First-principles data

Task: estimate the PBEsol result for VCrIr$_{3}$Mn$_{3}$ (P-6m2, #187) (remark: without LO-TO splitting).
Answer: top optical phonon 294 cm⁻¹

Task: estimate the HSE06 result for AuInPd$_{2}$ (P4/mmm, #123) (remark: without LO-TO splitting).
Answer: top optical phonon 165 cm⁻¹